Compound; Space group; Case; Functional; Remark; ΔE_f [eV]
ZrPt2Si2; P4/nmm; neutral Zr_i defect, 40-atom host supercell, chemical potentials taken from the elemental phases; DFT-HSE06; doubtful: it includes the strain energy of another functional's geometry; 4.16